When rock-salt indium monoarsenide (uniaxial strain ε = -1.6% along [110]) is calculated with PBEsol, the density of states within about 0.2 eV of the Fermi level is 0.551 states/eV per atom, the mean Fermi velocity is 8.503 10⁵ m/s, the energy relative to the unstrained cell is 1.437 meV/atom and the uniaxial stress, positive in tension is -1.227 GPa.

We ran AM05 on TaNbSi$_{2}$ (space group Pmm2, no. 25) (under an applied pressure of 2.5 GPa) and found that its density of states within about 0.4 eV of the Fermi level is 0.471 states/eV per atom.